First-principles data

## α-PbO2-type TiO2 with 3 Ce for Ti in 8 formula units, one quasi-random cell, stress-free, space group P1
r²SCAN+rVV10 results
remark: not checked against measurements; the α-PbO2-type cell is partly reconstructed; the α-PbO2-type cell's phonons weren't tested
mean distance between cerium and its coordinating neighbours: 2.246 angstrom
ECoN(Ce): 5.9
mean distance between titanium and its coordinating neighbours: 1.908 angstrom
ECoN(Ti): 4.7